Computed values

With HSE06 hybrid DFT, we obtain for CsTiO₆Cl in P312, No. 149 (ε_biax = +1.2% in the (0001) plane) a calculated bandgap of 2.74 eV.
Calculations on BaPdGeSi2 in I4mm with DFT (PBEsol) yield a D(E) averaged from about 0.2 eV below to about 0.2 eV above EF of 0.341 states/eV per atom, a polycrystalline shear modulus in the Voigt-Reuss-Hill approximation of 48.31 GPa, an E_VRH of 121.9 GPa, an elastic stiffness coefficient c11 of 144.2 GPa, an elastic stiffness coefficient c12 of 57.37 GPa and an elastic stiffness coefficient c13 of 57.34 GPa.